Calculations on a regular Ge-Ge bond near the interface of GeO2 on Ge(001) (model 2) (0.0 Å into the Ge from interface 1, at a site bonded to 3 Ge + 1 O) with HISS (remark: one site in one model; shallow levels aren't counted) yield a stable charge state throughout the Ge band gap of 0.00 e.